According to SevenNet-l3i5 (machine-learned potential), Li1 N1 O1 Zr1 (Pmmn) has an E_f of -2.06 eV per atom.